{"compound": "TaNbSi2C4", "space_group": "P3m1", "system": "In substituting for Si (site 1 of 2), 1 in 8", "method": "PW91", "mean density of states in a window of roughly ±0.4 eV centred on E_F [states/eV per atom]": 0.349}
{"compound": "PtNiAl2", "space_group": "I4/mmm", "system": "Pd substituting for Pt, 1 in 8", "method": "r²SCAN", "mean density of states in a window of roughly ±0.4 eV centred on E_F [states/eV per atom]": 0.392}
{"compound": "Ta1 Te4 W1", "space_group": "No. 187", "method": "r²SCAN+rVV10", "mean density of states in a window of roughly ±0.4 eV centred on E_F [states/eV per atom]": 0.410}
{"compound": "Hf2 Mo1 N4 Nb1", "space_group": "No. 187", "system": "neutral molybdenum-on-hafnium antisite defect, 32-atom supercell", "method": "GGA-PBE", "mean density of states in a window of roughly ±0.4 eV centred on E_F [states/eV per atom]": 0.397}
{"compound": "Au4 K1 Sn2", "space_group": "No. 140", "system": "substitutional lanthanum on the potassium site, substitution level 1/4", "method": "r²SCAN", "mean density of states in a window of roughly ±0.4 eV centred on E_F [states/eV per atom]": 0.341}
{"compound": "Mo2 N2 Ru1 Ti1", "space_group": "No. 44", "system": "substitutional tungsten on the molybdenum site (site 2 of 2), with 25% tungsten", "method": "GGA-PBEsol", "mean density of states in a window of roughly ±0.4 eV centred on E_F [states/eV per atom]": 0.547}
{"compound": "Ti2InC", "space_group": "P63/mmc", "method": "GGA-PBE", "mean density of states in a window of roughly ±0.4 eV centred on E_F [states/eV per atom]": 0.378}
{"compound": "Nb1 O6 Sr2 Ti1", "space_group": "No. 87", "system": "substitutional lanthanum on the strontium site, substitution level 1/6", "method": "GGA-PBEsol", "mean density of states in a window of roughly ±0.4 eV centred on E_F [states/eV per atom]": 0.249}
{"compound": "Nb1 S8 W3", "space_group": "No. 187", "system": "substitutional phosphorus on the sulfur site (site 3 of 4), substitution level 1/24", "method": "GFN1-xTB (tight binding)", "mean density of states in a window of roughly ±0.4 eV centred on E_F [states/eV per atom]": 0.356}
{"compound": "Mo2 Re1 Se8 W1", "space_group": "No. 44", "system": "substitutional phosphorus on the selenium site (site 3 of 4), with 6.25% phosphorus", "method": "r²SCAN+SOC", "mean density of states in a window of roughly ±0.4 eV centred on E_F [states/eV per atom]": 0.215}
{"compound": "rock-salt indium monoselenide", "system": "substitutional antimony on the indium site, substitution level 1/16", "method": "GGA-PBE", "mean density of states in a window of roughly ±0.4 eV centred on E_F [states/eV per atom]": 0.452}
{"compound": "Al5 Cu1 Mo2", "space_group": "No. 123", "system": "neutral aluminum-site vacancy (next to 6 Al, 2 Cu and 4 Mo), 32-atom supercell", "method": "GGA-PBEsol", "mean density of states in a window of roughly ±0.4 eV centred on E_F [states/eV per atom]": 0.362}
{"compound": "ordered Zr0.5Ti0.5AlSb", "space_group": "No. 22", "system": "neutral titanium-site vacancy, 36-atom supercell", "method": "r²SCAN", "mean density of states in a window of roughly ±0.4 eV centred on E_F [states/eV per atom]": 0.492}
{"compound": "Pt6 Si2 Ti1", "space_group": "No. 143", "method": "r²SCAN", "mean density of states in a window of roughly ±0.4 eV centred on E_F [states/eV per atom]": 0.235}
{"compound": "FeCo2Ni", "space_group": "P3m1", "method": "GGA-PBEsol", "mean density of states in a window of roughly ±0.4 eV centred on E_F [states/eV per atom]": 1.055, "spin polarisation near the Fermi level [%]": -36.37, "largest on-site spin moment [μB]": 2.282}
{"compound": "Mo1 N2 Ti1", "space_group": "No. 164", "system": "neutral titanium-site vacancy, 36-atom supercell", "method": "r²SCAN", "mean density of states in a window of roughly ±0.4 eV centred on E_F [states/eV per atom]": 0.451}
{"compound": "SrAlGe", "space_group": "P-6m2", "method": "GGA-PBEsol", "mean density of states in a window of roughly ±0.4 eV centred on E_F [states/eV per atom]": 0.395}
{"compound": "Co2 Mo1", "space_group": "No. 227", "method": "GGA-PBEsol", "mean density of states in a window of roughly ±0.4 eV centred on E_F [states/eV per atom]": 1.605, "spin polarisation near the Fermi level [%]": -12.95, "largest on-site spin moment [μB]": 0.456}
{"compound": "Co3 Fe3 Li1 Si4", "space_group": "No. 160", "method": "rSCAN", "mean density of states in a window of roughly ±0.4 eV centred on E_F [states/eV per atom]": 0.570, "spin polarisation near the Fermi level [%]": -43.43, "largest on-site spin moment [μB]": 2.131}
{"compound": "C5 Hf2 Ta3", "space_group": "No. 12", "system": "neutral tantalum-site vacancy (site 2 of 2), 30-atom supercell", "method": "optB86b-vdW", "mean density of states in a window of roughly ±0.4 eV centred on E_F [states/eV per atom]": 0.219}
{"compound": "Nb6AlIn", "space_group": "Pm-3", "method": "LDA", "mean density of states in a window of roughly ±0.4 eV centred on E_F [states/eV per atom]": 1.284}
{"compound": "Mo1 Nb1 Se8 W2", "space_group": "No. 187", "system": "neutral selenium-on-tungsten antisite defect, 36-atom supercell", "method": "rev-vdW-DF2", "mean density of states in a window of roughly ±0.4 eV centred on E_F [states/eV per atom]": 0.321}
{"compound": "ordered In0.5Ga0.5Sb", "space_group": "No. 8", "system": "substitutional zinc on the gallium site (6-fold site), substitution level 1/8", "method": "r²SCAN", "mean density of states in a window of roughly ±0.4 eV centred on E_F [states/eV per atom]": 0.359}
{"compound": "Nb1 Ru2 Si2 Sr1", "space_group": "No. 99", "system": "substitutional bismuth on the silicon site (site 2 of 2), with 25% bismuth", "method": "PW91", "mean density of states in a window of roughly ±0.4 eV centred on E_F [states/eV per atom]": 0.594}
{"compound": "Hf1 Pt1 Se4", "space_group": "No. 164", "system": "neutral hafnium-site vacancy, 24-atom supercell", "method": "rev-vdW-DF2", "mean density of states in a window of roughly ±0.4 eV centred on E_F [states/eV per atom]": 0.434}
{"compound": "Pd2GeSi", "space_group": "Pmn21", "system": "In substituting for Ge, 25% In", "method": "r²SCAN", "mean density of states in a window of roughly ±0.4 eV centred on E_F [states/eV per atom]": 0.252}
{"compound": "Ni1 Pt1 Si2", "space_group": "No. 6", "method": "GGA-PBEsol", "mean density of states in a window of roughly ±0.4 eV centred on E_F [states/eV per atom]": 0.276}
{"compound": "C3 Hf1 Nb1 Ta1", "space_group": "No. 156", "system": "neutral tantalum-on-hafnium antisite defect, 24-atom supercell", "method": "rev-vdW-DF2", "mean density of states in a window of roughly ±0.4 eV centred on E_F [states/eV per atom]": 0.311}
{"compound": "B4 Mo1 Nb1", "space_group": "No. 191", "method": "LDA", "mean density of states in a window of roughly ±0.4 eV centred on E_F [states/eV per atom]": 0.383}
{"compound": "manganese telluride (MnTe)", "space_group": "No. 63", "method": "GGA-PBEsol", "mean density of states in a window of roughly ±0.4 eV centred on E_F [states/eV per atom]": 0.641, "largest on-site spin moment [μB]": 3.656, "experiment": "MnTe (NiAs type, P63/mmc): ordered moment 5 μB (for Mn)"}
{"compound": "CdSn5O6", "space_group": "Pm", "method": "PBE+D3(BJ)", "mean density of states in a window of roughly ±0.4 eV centred on E_F [states/eV per atom]": 0.101}
{"compound": "Cr2 N5 Ti3", "space_group": "No. 166", "method": "vdW-DF2", "remark": "not the ground state", "mean density of states in a window of roughly ±0.4 eV centred on E_F [states/eV per atom]": 0.410, "spin polarisation near the Fermi level [%]": 4.86, "largest on-site spin moment [μB]": 2.446}